formula  symmetry  method  result
Ce2Co12P7  P-6, No. 174  r2SCAN  minimum Co–P interatomic distance 2.10 Å; minimum Ce–P interatomic distance 2.88 Å
Sr6Au5As  Immm, No. 71  r2SCAN  minimum Sr–Au interatomic distance 3.23 Å; minimum Sr–As interatomic distance 3.25 Å
CuNbO3  P21/c, No. 14  r2SCAN  minimum Nb–O interatomic distance 1.88 Å; minimum Cu–O interatomic distance 1.94 Å
CsCl-type LiAu  Pm-3m  r2SCAN  minimum Li–Au interatomic distance 2.68 Å
K8PbTe6  I-42m  r2SCAN+rVV10  Te–Te nearest-neighbor distance 3.10 Å; minimum Pb–Te interatomic distance 3.19 Å; minimum K–Te interatomic distance 3.54 Å
Rb2CeBr2Cl4  I4/mmm, No. 139  r2SCAN+rVV10  minimum Ce–Cl interatomic distance 2.61 Å; minimum Ce–Br interatomic distance 2.77 Å; minimum Rb–Br interatomic distance 3.68 Å
Mn2FeAl3  P4/mmm  r2SCAN  minimum Fe–Al interatomic distance 2.62 Å; minimum Mn–Al interatomic distance 2.63 Å
TlCrPuO6  P-31c, No. 163  r2SCAN+U  minimum Cr–O interatomic distance 1.97 Å; minimum Pu–O interatomic distance 2.08 Å; minimum Tl–O interatomic distance 2.28 Å
Ag3Ga  Imm2  r2SCAN  minimum Ag–Ga interatomic distance 2.78 Å
TlAu(IO3)4  C2, No. 5  r2SCAN  minimum I–O interatomic distance 1.80 Å; minimum Au–O interatomic distance 1.98 Å; minimum Tl–O interatomic distance 2.81 Å
wurtzite lithium bromide  P63mc, No. 186  r2SCAN  minimum Li–Br interatomic distance 2.53 Å
TaBrCl4  P-1  r2SCAN+rVV10  minimum Ta–Cl interatomic distance 2.26 Å; minimum Ta–Br interatomic distance 2.70 Å
Fe2Rh3Ir5  C2/m, No. 12  r2SCAN  minimum Fe–Rh interatomic distance 2.63 Å; minimum Fe–Ir interatomic distance 2.64 Å; Ir–Ir nearest-neighbor distance 2.67 Å; minimum Rh–Ir interatomic distance 2.67 Å
TiPdAl5  P4/mmm, No. 123  r2SCAN  minimum Pd–Al interatomic distance 2.52 Å; Al–Al nearest-neighbor distance 2.79 Å; minimum Ti–Al interatomic distance 2.79 Å
TlYCu2F8  I422  r2SCAN  minimum Cu–F interatomic distance 1.89 Å; minimum Y–F interatomic distance 2.28 Å; minimum Tl–F interatomic distance 2.76 Å
KCrSn2Br8  P-1, No. 2  r2SCAN+U+rVV10  minimum Cr–Br interatomic distance 2.50 Å; minimum Sn–Br interatomic distance 2.76 Å; minimum K–Br interatomic distance 3.25 Å